{"compound": "WZrPdSe6", "system": "two-dimensional crystal", "method": "DFT (r2SCAN)", "lattice constant a [Å]": 3.417, "lattice constant b [Å]": 19.16, "height between the outermost atoms [Å]": 3.897}